First-principles data

| crystal | symmetry | case | theory | remark | result |
|---|---|---|---|---|---|
| Ga dangling bond (backed by three N) with Si in place of the Ga near the interface of HfO2 on GaN(0001) | - | 0.7 Å inside GaN from interface 1, HfO₂/GaN on the (0001) Ga face | r2SCAN | one site in one model; shallow levels aren't counted | thermodynamically stable charge state for EF at the GaN valence band maximum 2 e; most stable defect charge when the Fermi energy is at the bottom of the GaN conduction band 0.00 e |
| amorphous oxide with a metal composition of In:Ga:Zn = 1:1:2 | - | H atom (of a hydroxyl; nearest O at 0.980 and 1.81 Å; its O has Zn at 2.00 Å (which has 4 O), Zn at 2.05 Å (3 O), Zn at 2.05 Å (6 O)) at interstitial H (charge -1; as a hydroxyl; nearest metals Zn at 2.5 Å, Zn at 2.5 Å, Zn at 2.7 Å, Ga at 2.8 Å and In at 3.1 Å) | HSE06 on r2SCAN geometries | such values missed their lab check, which had only other elements; a learned potential made the glass; it may ionize in a larger cell; metals trap two of the electrons, and in HSE06 such forms are almost never as stable as charge +1; includes a lasting rearrangement of the glass | quadrupolar coupling C_Q(²H) 0.250 MHz; η (EFG) 0.05 |
| reaction Fe(CO)₃(PF₃)(g) + e⁻ → Fe(CO)₃(g) + PF₃⁺(g) + 2e⁻ | - | - | r2SCAN-D4//ωB97X-D3(BJ) | not checked against measurements; a ground state's spin is unsure | minimum energy thermochemically required for the reaction at 0 K 12.56 eV |
| crystalline AlSb (F-43m) containing 6.25 Zn_Al impurities per hundred Al sites (1.1×10²¹ cm⁻³) | - | ordered doping with neutral centers, lattice parameters constrained to undoped r2SCAN+rVV10 values, excluding spin-orbit coupling | HSE06 on r2SCAN geometries | not checked against measurements | hole–dopant scattering potential (rms matrix element × cell volume) for states 0.72 Å⁻¹ apart and 0.22 eV from the band edge 83 eV Å³ |
| amorphous In-Ga-Zn oxide (In:Ga:Zn = 1:4:1) | - | O atom (bonded to 1 In and 2 Ga; 3.90 Å from the defect) at interstitial H (charge -1; as H on metal; nearest metals Zn at 1.6 Å, Ga at 1.8 Å, Ga at 2.4 Å, Ga at 2.8 Å and Ga at 2.9 Å) | LAK on r2SCAN geometries | such values missed their lab check; a learned potential made the glass; usually not the lowest form at this charge; includes a lasting rearrangement of the glass | ¹⁷O quadrupolar coupling constant C_Q 4.25 MHz |
| monoclinic Ga₂O₃ | - | Be-In pair (Be_Ga–In_Ga), charge 0, spin 1/2, on the Ga site with 4 O at a mean 1.84 Å and the Ga site with 6 O at a mean 2.00 Å, about C1 symmetry, nucleus: O with 1 Be at 1.84 Å, 1 Ga at 2.10 Å and 1 In at 2.22 Å, with the most spin | PBEsol on HSE06 geometries | - | isotropic ¹⁷O HFCC -24.3 MHz; electron–nuclear dipolar coupling constant T for ¹⁷O (A∥ = A_iso + 2T) -89.4 MHz; ¹⁷O NQCC -7.82 MHz; ∫(ρ↑ − ρ↓) dV over the atom's Voronoi cell 0.617 electrons |
| amorphous Ga-Zn oxide (Ga:Zn = 1:2) | - | O atom (bonded to 2 Ga and 2 Zn; 3.79 Å from the defect) at an O vacancy (charge 0; the missing O was bonded to 4 Zn; nearest metals Zn at 1.7 Å, Zn at 1.8 Å, Zn at 2.0 Å, Zn at 3.1 Å and Zn at 3.3 Å) | HSE06 on r2SCAN geometries | such values missed their lab check; a learned potential made the glass | ¹⁷O quadrupolar coupling constant C_Q -3.44 MHz |
| zinc-blende GaP | F-43m | Pt on Ga's site, charge -2, spin 1/2, about Cs symmetry, nucleus: P with 4 Ga at 2.36 to 2.38 Å, 6.03 Å from the atom with the most spin | DD-PBE0 on HSE06 geometries | - | ∫(ρ↑ − ρ↓) dV over the atom's Voronoi cell 0.015 electrons |
| ferroelectric orthorhombic HfO₂ | - | Lu substituting for Hf, charge +1, spin 1, about C1 symmetry, nucleus: O with 3 Hf at 2.13 to 2.27 Å and 1 O at 2.35 Å, 4.41 Å from the atom with the most spin | HSE06 | a lower, rearranged state exists; the electron may be partly the host's own | atomic p spin population ρp (PAW sphere) 0.467 electrons |
| rutile-structured TiO₂ with Zn-for-Ti and F-for-O substitutions (1 and 2, respectively, per 16-f.u. supercell) | - | zero-stress geometry in C2/m, lowest-energy atomic arrangement found, directions of the perfect rutile cell, taking a ≤ b | PBEsol on r2SCAN+rVV10 geometries | not checked against measurements | average oxygen Born charge along a -2.95 e; ⟨Z*bb⟩ of O -2.95 e; average dynamical effective charge of oxygen in the c direction -3.68 e; average fluorine Born charge along a -1.77 e; ⟨Z*bb⟩ of F -1.77 e; average dynamical effective charge of fluorine in the c direction -1.67 e |
| t-phase HfO₂ (space group P42/nmc) with 6.25 cation% Mg and 6.25 cation% Mo | - | fully relaxed Hf₂₈Mg₂Mo₂O₆₄ supercell, one special quasi-random structure | r2SCAN+rVV10 | the tetragonal cell is distorted, and is tetragonal only on average | effective coordination number (ECN) of Mg 5.9; average first-shell bond length of Mg 2.150 Å; effective coordination number (ECN) of Hf 6.7; average first-shell bond length of Hf 2.132 Å; effective coordination number (ECN) of Mo 4.5; average first-shell bond length of Mo 1.840 Å |
| clean Si(100) (p(2×2), buckled dimers) | - | one impact of a neutral 50 eV Ne atom, perpendicular impact on a slab at 0 K, lateral offsets of 1.79 Å from an uppermost Si and 0.84 Å from Si lying 1.4 Å below the top, depth positive below the highest host atom | r2SCAN molecular dynamics | one trajectory, not a mean | slab kinetic energy at 17.9 fs 3.04 eV; slab kinetic energy at 19.4 fs 5.82 eV; slab kinetic energy at 47.3 fs 19.84 eV; slab kinetic energy at 101.3 fs 13.75 eV; slab kinetic energy at 299.3 fs 11.19 eV; slab kinetic energy at 542.3 fs 8.67 eV |
| single adatom of Co on Mo(110) with one quarter of its top-layer sites taken by Ge | - | - | transition-state theory on r2SCAN+rVV10 | not checked against measurements; the added element's arrangement is assumed; the prefactor is assumed, and may be tenfold off | surface exchange rate per path for the adatom at 25 °C 22000 s⁻¹; surface exchange rate per path for the adatom at 100 °C 940000 s⁻¹; surface exchange rate per path for the adatom at 250 °C 6.7e+07 s⁻¹; surface exchange rate per path for the adatom at 400 °C 7.2e+08 s⁻¹ |
| exchange reaction NbI₅(g) + SiH₂Cl₂(g) → NbHI₄(g) + SiHCl₂I(g) | - | - | CCSD(T)//ωB97X-D3(BJ) | not checked against measurements | ΔH_rxn at 298 K 12.0 kJ/mol |
| rutile SnO₂, clean (110) surface | - | ordered monolayer of the sulfonic acid C18H38O3S (R-SO3H → RSO3* + H*, R = octadecyl, H* on a surface anion), molecules packed at 2.33 per nm², 1 to a cell | BEEF-vdW on rev-vdW-DF2 geometries | this kind of calculation missed its lab check; sensitive to the slab's thickness; such changes were mostly too negative | surface-dipole contribution to the work function change on coating (vacuum-level step, no band bending) -1.14 eV |
| aqueous cleavage of the Zn-O bond of Zn(OH)(H2O)2-OZn(OH)(H2O)2 (a cluster model of an oxide of In, Ga, Zn or Sn, such as IGZO or ITO) by NH2OH (by its O) | - | 3 additional explicit water molecules, 1 M etchant, pathway in which the metal first binds the incoming group | r2SCAN-D4/SMD//B3LYP-D4 | this method missed its lab check; includes the metal's uptake of water; the metal may hold too few waters; forms with a further bridge, which can be much lower, were left out | Gibbs free energy change ΔG on going from the separated reactants to the second TS (Zn–O scission) at 25 °C 6.6 kJ/mol; ΔG(separated reactants → product complex) at 25 °C -5.6 kJ/mol |
| Te-substituted GaAlAs₂ (P-4m2, 6.25% of the As sublattice, dopant concentration 1.4×10²¹ cm⁻³) | - | chemically ordered alloy, periodic neutral impurities, r2SCAN lattice of the undoped host, spin-orbit coupling neglected | r2SCAN | not checked against measurements | number of conduction electrons per impurity atom 1 |
| sphalerite-structure AlN:(Li,Hf) with 12.5 at.% Li and 25 at.% Hf relative to all cations | - | fully relaxed Al₃₀Hf₁₂Li₆N₄₈ supercell, one special quasi-random structure | PBEsol | the same calculation in HSE06 missed its lab check | theoretical band gap (counting any defect levels) 0.7 eV |
| Ga dangling bond with three N back-bonds and added OH near the SiO₂ interface on the polar faces of GaN | - | 0.7 Å inside GaN from interface 1, SiO₂/GaN on the (0001) Ga face | r2SCAN | one site in one model; the site was built around H, so may be tight; a lower structure may be missing; the passivant also bonds to other atoms; its depth differs with its charge; not checked against measurements | passivation reaction energy (exothermic negative), exchanging atoms with O₂ and H₂ gas molecules, Fermi level at mid-gap of GaN -3.08 eV; passivation energy using H₂O, liberating 1/2 H₂, negative when exothermic, with EF at gap centre of GaN -0.60 eV |
| isolated ZnO(0001) slab of 7 cation planes built from the P6_3mc wurtzite phase | - | 2×2 cell, with 2 × (OH⁻ added on the positive face and H⁺ added on the negative face), doped with 1 In for Zn and 1 N for O per 36 Å² cell, dopants in the middle layers | one-shot HSE06 on r2SCAN+rVV10 orbitals and geometries | not checked against measurements; sensitive to the arrangement of H; the k-mesh can miss a band edge | ionization energy I at the face with positive polarization charge 4.52 eV; ionisation potential at the negatively polarised face 5.37 eV; EA (positive polar face) 2.58 eV; electron affinity of the negative polar surface 3.44 eV; theoretical band gap (counting any surface states) 1.9 eV |
| MoSSe homobilayer with atomic sequence S-Mo-Se-Se-Mo-S from the bottom, stacked midway between AbA BcB and AbA CaC | - | under a normal load of 2 GPa, stacking sequence read from the bottom, uppercase = anion | rev-vdW-DF2 | not checked against measurements; sensitive to the choice of valence shells | ΔH relative to AbA BcB 27.54 meV per unit cell; van der Waals gap (distance between facing atomic planes) 3.109 Å |
| Cl-terminated Si₀.₅Ge₀.₅(100)-(2×1) (one Cl per dimer atom) | - | C atom (bonded to H, N and C; one of 2 alike) of intact adsorbed pyridine, coverage 0.82 × 10¹⁴ cm⁻² | r2SCAN ΔSCF on r2SCAN+rVV10 geometries | one random arrangement of the alloy; a bond of the surface opens; less sure, as electrons probably drifted into a level that the hole pulls down | binding energy Eb of the carbon 1s level with respect to the vacuum level of the surface without adsorbates (calibrated to one measured line) 291.82 eV |
| InGaZnO₄ in the amorphous state | - | reaction Zn-O + H2 → Zn-H + H-O of one molecule with one Zn-O bond, single representative site, bond length 1.99 Å, nearest neighbors 4 O for the attacked Zn and 3 Zn and 1 In for the leaving O, whose other bonds lie at 107°, 108° and 126° to the breaking bond | PBE0-D3(BJ) on r2SCAN+rVV10 geometries | barely checked against measurements; a learned potential made the glass; other bonds change too; probably about 0.2 eV too low, to judge by coupled cluster on molecules; the search is unsure in glasses with a metal; reducing the cations instead may be far more favourable | barrier height ΔE‡ relative to the infinitely separated molecule and glass 1.54 eV; barrier to reaction from the molecule's energetically most favourable state beside the bond 0.78 eV |
| surface reaction RhF₆_ads → RhF₅_ads + F_ads on Rh(111) with 6.0 × 10¹⁴ cm⁻² of preadsorbed CH₃ | - | supercell area of 1.01 nm² | harmonic transition-state theory on r2SCAN+rVV10//rev-vdW-DF2 | the same calculation in rev-vdW-DF2 missed its lab check on clean surfaces' barriers; the energy of spin polarization is rev-vdW-DF2's; the search may have missed a lower arrangement of the layer; the slab's lower magnetic state isn't used; may be too fast, as any rise to the separated fragments isn't counted | log10 of the rate constant of the forward reaction in s⁻¹ at 200 °C 7.3; log10 of the rate constant of the forward reaction in s⁻¹ at 300 °C 8.3; log10 of the rate constant of the forward reaction in s⁻¹ at 400 °C 8.9 |
| adsorbed HBr on Al₃Sc(111) (mixed Al/Sc termination, Br precoverage 8.6 nm⁻²) | - | supercell area of 1.16 nm² | optB88-vdW//rev-vdW-DF2 | the same calculation in rev-vdW-DF2 missed its lab check on clean surfaces | binding energy to the surface (negative if bound) -0.26 eV |
| amorphous In-Ga-Zn oxide (In:Ga:Zn = 1:3:2) | - | O atom (bonded to 2 Ga and 2 Zn; 3.51 Å from the defect) at interstitial H (charge -1; as H on metal; nearest metals Ga at 1.6 Å, Zn at 2.3 Å, Zn at 2.4 Å, Ga at 2.7 Å and Zn at 3.1 Å) | LAK on r2SCAN geometries | such values missed their lab check; a learned potential made the glass; usually not the lowest form at this charge | ¹⁷O quadrupolar coupling constant C_Q 3.30 MHz |
| rhombohedral TiBaO₃ | - | Sr substituting for Ti | HSE06 | the host's gap is unsure | (0/-2) thermodynamic transition level above the valence band edge 1.06 eV; (0/-2) thermodynamic transition level below the conduction band edge 3.10 eV |
| RuCl₄* dissociation to RuCl₃* + Cl* on H/Ru(0001) with 11.8 H atoms/nm² | - | supercell area of 1.02 nm² | RPBE//rev-vdW-DF2 | - | activation barrier relative to the adsorbed reactant 0.10 eV; ETS − E(gas-phase reactant) -1.53 eV; transition-state destabilization relative to the clean surface, both energies referenced to the gas (positive = less stable) 2.09 eV |
| gaseous BH(NMe3) | - | name: hydrido(trimethylamine)boron | binary-encounter-Bethe (BEB) theory on Hartree-Fock orbitals with an ωB97M-V threshold | this method missed its lab check; a ground state's spin is unsure | maximum total electron ionization cross section σ_max 13.7 Å² |
| AlN | - | Si-Zn pair (Si_Al–Zn_Al), charge 0, C1 symmetry, atom: the defect's Si, with 4 N as neighbours | r2SCAN | - | ωE (stiffest axis, all other atoms clamped) 587 1/cm; ν̃_E (intermediate-stiffness axis, all other atoms fixed) 541 1/cm; ν̃_E (softest axis, all other atoms fixed) 530 1/cm |
| ZrB₂ | P6/mmm | migration of the C interstitial, in-plane (001) diffusion, fastest direction, C kicking out B, 1 bar CH₄ / 1 bar H₂, dilute-solution limit without compound formation | PBEsol + harmonic transition-state theory on rescaled r2SCAN geometries and vibrations | not checked against measurements | common logarithm of the permeability coefficient in atoms per metre per second at 100 °C -62.5; common logarithm of the permeability coefficient in atoms per metre per second at 400 °C -22.2; common logarithm of the permeability coefficient in atoms per metre per second at 800 °C -3.2 |
| Al(CH₃)₃* on F-precovered Al-terminated γ-TiAl(110) (17.5 F per nm²) | - | supercell area of 1.37 nm² | RPBE//rev-vdW-DF2 | the same calculation in rev-vdW-DF2 missed its lab check on clean surfaces; the surface itself rearranges; an adsorbed state may be short-lived; the layer has a lower arrangement that the search missed; the search may have missed a lower arrangement of the layer; may include a further rebuilding of the surface; it binds differently on the clean surface | ΔE_ads relative to the clean surface (positive = weaker adsorption) -0.16 eV |